DFT results

HSE06 (partly with r2SCAN force constants) + T-matrix and Boltzmann transport run on 4H-carborundum (P63mc), F interstitial, 4H structure, charge state -1, orientationally averaged, electron-phonon scattering not included (remark: the same calculation in r2SCAN missed its lab check on dopants that give free carriers; the defect's scattering is probably a little low; from a small supercell, whose images affect the defect strongly) finished: critical defect concentration for a 10% drop in κL at 300 K = 1.8e+19 per cm³, critical defect concentration for a 50% drop in κL at 300 K = 2.8e+20 per cm³